| crystal | system | method | remark | total electron-impact ionization cross section at 8 eV [Å²] | total electron-impact ionization cross section at 10 eV [Å²] | total electron-impact ionization cross section at 12 eV [Å²] | total electron-impact ionization cross section at 15 eV [Å²] | total electron-impact ionization cross section at 20 eV [Å²] | total electron-impact ionization cross section at 30 eV [Å²] |
|---|---|---|---|---|---|---|---|---|---|
| gaseous ZnH(NiPr2) | name: (diisopropylamido)hydridozinc | binary-encounter-Bethe (BEB) theory on Hartree-Fock orbitals with an ωB97M-V threshold | not checked against measurements | 0.113 | 0.541 | 1.03 | 2.71 | 7.15 | 13.8 |
| gaseous La(OH)2 | name: dihydroxolanthanum | binary-encounter-Bethe (BEB) theory on Hartree-Fock orbitals with an ωB97M-V threshold | not checked against measurements; Hartree-Fock's electronic state may differ from DFT's | 2.22 | 3.16 | 3.76 | 4.78 | 6.32 | 8.11 |